DFT results

Calculations on a (001)-oriented surface of scheelite-type barium molybdate (6.3 Å film) with HSE06 yield an electron affinity (EA) of 2.19 eV. With LDA, we obtain for a (100)-oriented surface of ordered Ge<sub>0.75</sub>Si<sub>0.25</sub> (space group P2<sub>1</sub>/m, no. 11) (13.7 Å film, hydrogen-capped) an electron affinity (EA) of 3.85 eV. With HSEsol, we obtain for a freestanding sheet of Bi<sub>2</sub>SbGaTe<sub>6</sub> (space group Pm, no. 6) (2 layers) (remark: doubtful: this k-mesh is coarse for a metal) an electron affinity (EA) of 4.87 eV. Calculations on a (100)-oriented surface of copper indium aluminum telluride (Cu<sub>2</sub>InAlTe<sub>4</sub>) (space group I-4, no. 82) (9.1 Å film) with r²SCAN+D4 yield an electron affinity (EA) of 3.80 eV. Calculations on a (100)-oriented surface of ordered GaP<sub>0.4</sub>Sb<sub>0.6</sub> (space group Imm2, no. 44) (8.3 Å film) with PBEsol+D3(BJ) yield an electron affinity (EA) of 3.90 eV. With HISS, we obtain for a sheet of Hf2VSnS8 (space group P2/m) (1 layer) an electron affinity (EA) of 5.92 eV. Calculations on a (010)-oriented surface of potassium lead tin selenide (K<sub>2</sub>PbSn<sub>2</sub>Se<sub>4</sub>) (space group C2/m, no. 12) (8.3 Å film) with r2SCAN yield an electron affinity (EA) of 2.47 eV. Calculations on a freestanding sheet of ScPS<sub>4</sub> (scandium thiophosphate) (space group P-1, no. 2) (1 layer) with HSE06+D3 yield an electron affinity (EA) of 4.14 eV. With PBEsol, we obtain for a (10-11)-oriented surface of calcium zinc phosphide (CaZn<sub>2</sub>P<sub>2</sub>) (space group P-3m1, no. 164) (12.3 Å film) an electron affinity (EA) of 3.93 eV. Calculations on a (100)-oriented surface of Cu<sub>2</sub>InAlS<sub>2</sub>Se<sub>2</sub> (space group C2, no. 5) (13.8 Å film) with HSE06 yield an electron affinity (EA) of 3.51 eV. Calculations on a freestanding sheet of ordered HfS<sub>1.5</sub>Te<sub>0.5</sub> (space group C2/m, no. 12) (3 layers) with rev-vdW-DF2 (remark: doubtful) yield an electron affinity (EA) of 5.23 eV. With optB88-vdW, we obtain for a (001)-oriented surface of TiSe<sub>2</sub> (titanium diselenide) (space group Fd-3m, no. 227) (5.0 Å film) an electron affinity (EA) of 5.27 eV. Calculations on the (11-20) face of RbLaS2 (space group No. 166) (8.5 Å film) with WC yield an electron affinity (EA) of 1.58 eV. Calculations on a (11-20)-oriented surface of Cd<sub>3</sub>Zn<sub>2</sub>S<sub>2</sub>Se<sub>3</sub> (space group R3m, no. 160) (8.2 Å film) with optPBE-vdW yield an electron affinity (EA) of 4.39 eV. Calculations on the (100) surface of Ga2Al3N5 (space group C2/m) (9.8 Å film) with r2SCAN yield an electron affinity (EA) of 2.54 eV. With r²SCAN+D3(BJ)-ATM, we obtain for a (100)-oriented surface of ordered Hg<sub>0.75</sub>Zn<sub>0.25</sub>Te (space group I-42m, no. 121) (12.8 Å film) an electron affinity (EA) of 4.11 eV. With r²SCAN+D3(BJ), we obtain for a (001)-oriented surface of lutetium zirconium oxide (Lu<sub>2</sub>ZrO<sub>5</sub>) (space group Cmcm, no. 63) (16.1 Å film) an electron affinity (EA) of 1.07 eV. With PBEsol, we obtain for a (100)-oriented surface of Sr<sub>2</sub>MnO<sub>3</sub>Cl (space group P4/nmm, no. 129) (7.7 Å film) an electron affinity (EA) of 3.12 eV. Calculations on a neutral C vacancy in a sheet of CoC4N2H4Cl2 (26-atom cell) with PBEsol (remark: doubtful) yield an electron affinity (EA) of 4.64 eV. Calculations on a (10-11)-oriented surface of GaSiO<sub>3</sub> (space group P-31m, no. 162) (10.1 Å film) with HSE06 yield an electron affinity (EA) of 3.08 eV. Calculations on a (100)-oriented surface of AlAsO<sub>4</sub> (aluminum arsenate) (space group Cmmm, no. 65) (6.0 Å film) with vdW-DF3-opt1 yield an electron affinity (EA) of 8.08 eV. With PBEsol, we obtain for a (010)-oriented surface of mercury zinc oxide (HgZn<sub>2</sub>O<sub>3</sub>) (space group Fdd2, no. 43) (10.2 Å film) an electron affinity (EA) of 5.21 eV. Calculations on a (010)-oriented surface of magnesium yttrium hafnium oxide (MgY<sub>2</sub>HfO<sub>6</sub>) (space group P2<sub>1</sub>/c, no. 14) (5.7 Å film) with HISS yield an electron affinity (EA) of 1.88 eV. With TPSS, we obtain for a (11-20)-oriented surface of lithium strontium selenide (Li<sub>2</sub>SrSe<sub>2</sub>) (space group P-3m1, no. 164) (8.6 Å film) an electron affinity (EA) of 1.86 eV. Calculations on a (11-20)-oriented surface of potassium lithium thallium antimonide (KLiTlSb) (space group R3m, no. 160) (9.4 Å film) with N12 yield an electron affinity (EA) of 2.56 eV. Calculations on a (010)-oriented surface of rubidium copper zirconium sulfide (Rb<sub>2</sub>Cu<sub>2</sub>ZrS<sub>4</sub>) (space group C2/m, no. 12) (5.7 Å film) with PBEsol yield an electron affinity (EA) of 2.51 eV. Calculations on a (010)-oriented surface of orthorhombic-I zirconium dioxide (5.0 Å film) with HISS yield an electron affinity (EA) of 2.96 eV. Measurements on ZrO2 (phase not stated) find an electron affinity of 2.07 eV. With HISS, we obtain for the (100) face of TlAsSe3 (space group No. 4) (14.3 Å film) an electron affinity (EA) of 3.59 eV. Calculations on a (11-20)-oriented film of ordered InP<sub>0.75</sub>As<sub>0.25</sub> (about 10 Å thick ({110} on the underlying cubic axes), with Sb for the outermost As) with HSE06 yield an electron affinity (EA) of 3.90 eV. With r²SCAN+rVV10, we obtain for a freestanding sheet of Mn<sub>2</sub>GeBr<sub>6</sub> (space group C2/m, no. 12) (1 layer) an electron affinity (EA) of 3.74 eV. With PBEsol, we obtain for the (010) surface of Ga3Al2PAs4 (space group Cm) (4.0 Å film) an electron affinity (EA) of 3.76 eV. With PBEsol, we obtain for a (100)-oriented surface of η-uranium(VI) oxide (5.2 Å film) an electron affinity (EA) of 5.77 eV.